Computed values

We ran PBEsol on HSE06 bands + spin-orbit coupling on NiAs-type magnesium selenide and found that its mean mobility of electrons over crystal directions at room temperature is 124.1 cm2/V·s, its basal-plane component of the electron mobility tensor at room temperature is 113.2 cm2/V·s, its electron mobility parallel to c at room temperature is 145.8 cm2/V·s, its Tr(μh)/3 at room temperature is 20.01 cm2/V·s, its hole mobility within the (001) plane at room temperature is 24.75 cm2/V·s and its hole drift mobility μp (∥ c, T = 300 K) is 10.53 cm2/V·s.